DFT results

Compound	Space group	System	Method	Result
Y$_{3}$SiN	Cmcm	-	DFT (r2SCAN)	total magnetic moment per atom 0.00 μB/atom
NaLa2IrO6	P21/c	-	r²SCAN with the gap of HSE06, with independent particles	thin-film extinction coefficient (k) at λ = 193 nm 0.26; n (film, λ = 193 nm) 2.54
TiRu$_{3}$O$_{8}$	Immm	(010) facet	DFT (r2SCAN)	surface energy γ 1.00 J/m2
ZnInGaSe$_{4}$	I-4	-	r²SCAN+rVV10	max. principal κ$_{L}$ (300 K, BTE, r2SCAN) 6.33 W/m·K
MgRuSn$_{2}$	P4$_{2}$/mnm	-	DFT (r2SCAN)	volume 21.3 Å³/atom
NaSr$_{2}$Au$_{4}$	R-3m	-	DFT (r2SCAN)	ΔE$_{f}$ -0.66 eV per atom
HgO2	Pbca	-	hybrid DFT (HSE06)	theoretical VBM–CBM gap 2.21 eV
MgBeSe2	I-42d	(101) surface	DFT (r2SCAN)	surface energy γ 0.65 J/m2